First-principles data

Compound & Space group & Functional & Remark & Result \\
\hline
Mn2Ga4O9 & C2/c & r2SCAN+U & - & O 2p orbital occupancy per atom 5.0; DOS-weighted average of E − E_VBM over occupied O 2p states -3.63 eV \\
C1 Sb1 Sc4 Sn1 & Cmcm & r2SCAN & - & bare plasma frequency ωpl 2.16 eV; rms band velocity at the Fermi level 2.28 ×10⁵ m/s; ρ0 × λ 26.3 ×10⁻¹⁶ Ω m²; ħω_p,min 2.13 eV; largest intraband plasma frequency 2.20 eV; resistivity–mean free path product along the best axis 25.3 ×10⁻¹⁶ Ω m² \\
GaRuF6 & R-3 & r2SCAN & - & on-site magnetic moment m_Ru 0.66 Bohr magnetons \\
Au3 Ca2 Pd1 Zn4 & P-4m2 & r2SCAN & - & first-neighbor distance r(Au–Zn) 2.53 Å; first-neighbor distance r(Pd–Zn) 2.56 Å; first-neighbor distance r(Ca–Au) 3.17 Å \\
In2 Ir3 Sn1 Y3 & Amm2 & r2SCAN & - & calculated electronic band gap 0.00 eV \\
Al1 Cu4 Hf1 & F-43m & r2SCAN & metallic, and in good metals electrons carry most of the heat & electronic thermal conductivity from the Wiedemann–Franz law at 300 K 27 W/m-K; Pugh's ratio B/G 2.69; longitudinal elastic wave velocity (vl) 4.98 km s⁻¹; shear wave velocity 2.48 km s⁻¹; Debye velocity 2.78 km s⁻¹; Debye temp. 347 K; glass limit of κ_lat 0.97 W/m-K \\
(C3H6O)(Br2) & C2/c & r2SCAN+rVV10 shifted to the HSE06 gap & - & principal refractive index at 589 nm (27° from a) 1.56; refractive index nb at 589 nm 1.94; n at 589 nm along the indicatrix axis 38° from the crystallographic c axis 2.12 \\
Au1 Ni4 Y1 & F-43m & r2SCAN & - & Y 4d partial density of states at the Fermi level per eV per Y atom 0.46; Ni 3d partial density of states at the Fermi level per eV per Ni atom 0.98; Au 5d partial density of states at the Fermi level per eV per Au atom 0.084 \\
Cu1 F5 Na1 & C2/c & r2SCAN & - & calculated minimum direct band gap 0.92 eV \\
Fe2P-type Pd2Ge & - & r2SCAN & - & D(EF) 0.21 per eV per atom \\
Y3ScSn2 & Ibam & r2SCAN & - & magnetic moment per atom 0.02 μ_B/atom \\
Ge1 Mn1 Rh1 & Ima2 & r2SCAN & - & bare plasma frequency ωpl 2.58 eV; rms band velocity at the Fermi level 3.16 ×10⁵ m/s; ρ0 × λ 26.8 ×10⁻¹⁶ Ω m²; ħω_p,min 2.09 eV; largest intraband plasma frequency 3.22 eV; resistivity–mean free path product along the best axis 16.6 ×10⁻¹⁶ Ω m² \\
Bi2 Cu1 S6 U1 & R3 & r2SCAN+rVV10 & - & energy above the convex hull 83 meV per atom; atomization energy per atom 4.13 eV/atom; crystallographic density Dx 6.09 g/cm^3; formation enthalpy with spin-orbit coupling -0.699 eV/atom \\
Cs3CrCl7 & P21/c & r2SCAN+U+rVV10 & - & magnetic moment per atom 0.18 μ_B/atom \\
Np2 Rb1 Se6 Tl3 & C2/m & HSE06 & - & calculated minimum direct band gap 1.09 eV \\
Ag1 Li2 O7 P2 & C2/c & r2SCAN shifted to the HSE06 gap & - & long-wavelength index of refraction 1.71; ε_inf 2.92; refractive index at a wavelength of 589 nm 1.81; birefringence in the long-wavelength limit 0.027; Δn at 589 nm 0.128; photon energy at which the direct absorption coefficient reaches 1 μm⁻¹ 2.44 eV \\
Cu1 Mo2 O8 Zn1 & P1 & r2SCAN & - & calculated dE_g^dir/d ln V 3.39 eV; volume dependence of the magnetic moment, ∂ln m/∂ln V 0.15; inverse volume compressibility 61.3 GPa \\
Ni1 S1 Se1 & P213 & r2SCAN & - & me* (DOS) 6.1 m_e; effective conduction band density of states (300 K) 3.8e+20 cm⁻³; energy distance to the next-lowest conduction band with the same spin orientation 0.00 eV; hole effective mass 1.3 m_e; hole density-of-states effective mass 2.0 m_e; effective density of states in the valence band at 300 K 6.9e+19 cm⁻³ \\
Ag1 Mg4 Zr1 & P4/mmm & r2SCAN & - & worst-axis resistivity scaling figure of merit ρ0 × λ 39.5 ×10⁻¹⁶ Ω m² \\
Ge2 La6 Se3 Si1 & C2/m & r2SCAN+rVV10 & - & K0 63 GPa \\
F4 In2 Zn1 & P21/m & r2SCAN+rVV10 & - & avg. Bader charge (Zn) 1.44 e; avg. Bader charge (In) 0.89 e; avg. Bader charge (F) -0.81 e \\
Bi1 La3 Ni3 & P63/m & r2SCAN & - & enthalpy of formation -0.56 eV/atom \\
Ge1 Sn1 Te2 Y4 & I-4m2 & r2SCAN+rVV10 & - & calculated electronic band gap 0.00 eV \\
AgCuF5 & P-1 & r2SCAN & - & electron effective mass at 10° from the a axis 1.3 m_e; effective electron mass at 22° to the [110] direction 4.3 m_e; electron effective mass me* at 15° from the (001) normal 6.1 m_e \\
Rb2PaUS6 & Fm-3m & r2SCAN+rVV10 & - & energy above the convex hull 1 meV per atom; atomization energy per atom 5.02 eV/atom; crystallographic density Dx 4.88 g/cm^3; formation enthalpy with spin-orbit coupling -1.731 eV/atom \\
Ga3 In2 Mg1 & C2/c & r2SCAN & - & worst-axis resistivity scaling figure of merit ρ0 × λ 12.1 ×10⁻¹⁶ Ω m² \\
ScHfSn4 & Amm2 & r2SCAN & - & modulus of rigidity 47.3 GPa; elastic modulus 118 GPa; Poisson ratio 0.25; crystallographic density Dx 8.37 g/cm^3; inverse volume compressibility 78.5 GPa; universal anisotropy 0.42 \\
Pd2 Sc3 Zn1 & P4/mmm & r2SCAN & - & K0 106 GPa \\
Mn2 N1 P1 Y1 & Cmcm & r2SCAN & - & K0 112 GPa \\
Al5 Ni4 Y2 & Fmmm & r2SCAN & - & electric field gradient Vzz at Y 8.47 ×10²¹ V/m²; asymmetry parameter of the electric field gradient at Y 0.06; electric field gradient Vzz at Ni 1.93 ×10²¹ V/m²; asymmetry parameter of the electric field gradient at Ni 0.66; size of the Ni NMR quadrupolar coupling CQ 7.54 MHz; highest-frequency Ni NQR line 4.03 MHz \\
Ge1 Pt8 Zn2 & C2/m & r2SCAN & - & volume per atom 15.0 Å^3/atom \\
Ag3 Sc2 Sn3 & Pmmm & r2SCAN & - & Sc 3d partial density of states at the Fermi level per eV per Sc atom 0.66; Ag 4d partial density of states at the Fermi level per eV per Ag atom 0.047; Sn 5s partial density of states at the Fermi level per eV per Sn atom 0.016; Sn 5p partial density of states at the Fermi level per eV per Sn atom 0.22 \\